Simulation summary

C4H5N3O2 (P1) by DD-r2SCANH => theoretical smallest direct gap 5.051 eV
C6H12Se2 (P-1), under 1 GPa pressure by HSE06+D3 => theoretical smallest direct gap 2.854 eV